formula	space group	functional	result
LaPt2Sn	P63/mmc	r2SCAN	nearest neighbours (Pt–Sn) 2.76 Å; nearest neighbours (La–Pt) 3.14 Å
orthorhombic Hf2AgC	Cmcm	r2SCAN	interband ε2 (0.5 eV) 47; interband ε2 (0.75 eV) 38; interband ε2 (1 eV) 29; interband ε2 (1.25 eV) 23; interband ε2 (1.5 eV) 19; interband ε2 (2 eV) 18
rhombohedral Cs2USbS6	R-3m	r2SCAN+rVV10	nearest neighbours (U–S) 2.49 Å; nearest neighbours (Sb–S) 2.51 Å; nearest neighbours (Cs–S) 3.70 Å
trigonal PbAlTeO6	P-31c	r2SCAN	field gradient Vzz (Te) 4.30 ×10²¹ V/m²; field gradient's asymmetry (Te) 0.00; field gradient Vzz (O) 10.6 ×10²¹ V/m²; field gradient's asymmetry (O) 0.92; quadrupole coupling size (O) 6.54 MHz; highest NQR line (O) 1.75 MHz
ScPdPt	Cmcm	r2SCAN	electrons per atom (filled shells, Sc 3d) 1.7; band centre from the Fermi level (filled shells, Sc 3d) -2.84 eV; electrons per atom (filled shells, Pd 4d) 9.3; band centre from the Fermi level (filled shells, Pd 4d) -2.94 eV; electrons per atom (filled shells, Pt 5d) 9.1; band centre from the Fermi level (filled shells, Pt 5d) -3.42 eV
rhombohedral ScRh4Zn3	R-3m	r2SCAN	colour CIELAB (L*) 76; colour CIELAB (a*) 2; colour CIELAB (b*) 3; colour CIELAB (C*) 4
monoclinic Zr2TiPd4P4	Pm	r2SCAN	volume 16 Å³/atom
rhombohedral La2Pd15Au2	R-3m	r2SCAN	plasma frequency 2.87 eV; rms Fermi velocity 2.22 ×10⁵ m/s; resistivity times mean free path 15.9 ×10⁻¹⁶ Ω m²; lowest plasma frequency 2.73 eV; highest plasma frequency 2.94 eV; resistivity times mean free path along best axis 15.5 ×10⁻¹⁶ Ω m²